DFT results

Calculations on dissolved W in MoN [Pnma] (rich limits set by the pure elements or spontaneous vacancies, ignoring other compounds) with optB86b-vdW on r2SCAN geometries (remark: the same calculation in r2SCAN missed its lab check; the perfect host can distort, which makes this less sure; this route is in doubt) yield an activation energy for Mo-vacancy-mediated diffusion at equilibrium under Mo-rich conditions, referenced to the most stable site of 3.90 eV and an equilibrium activation energy Q for diffusion via Mo vacancies in the N-rich limit, measured from its lowest-energy site of 2.82 eV.

With PBEsol on r2SCAN geometries, we obtain for Co in solid solution in molybdenum monocarbide (MoC) [P-6m2, No. 187] (rich limits from the elemental reference phases or the onset of spontaneous vacancy formation, neglecting secondary compound phases) (remark: the same calculation in r2SCAN missed its lab check) an activation energy for Mo-vacancy-mediated diffusion at equilibrium under Mo-rich conditions, referenced to the most stable site of 9.04 eV, an equilibrium activation energy Q for diffusion via C vacancies in the Mo-rich limit, measured from its lowest-energy site of 5.44 eV, an equilibrium activation energy Q for diffusion via Mo vacancies in the C-rich limit, measured from its lowest-energy site of 8.59 eV and an activation energy for C-vacancy-mediated diffusion at equilibrium under C-rich conditions, referenced to the most stable site of 6.79 eV.

Calculations on dissolved Al in Mo2C [Pbcn] (rich limits set by the pure elements or spontaneous vacancies, ignoring other compounds) with r²SCAN (remark: this method missed its lab check) yield an activation energy for Mo-vacancy-mediated diffusion at equilibrium under Mo-rich conditions, referenced to the most stable site of 5.05 eV and an equilibrium activation energy Q for diffusion via Mo vacancies in the C-rich limit, measured from its lowest-energy site of 4.79 eV.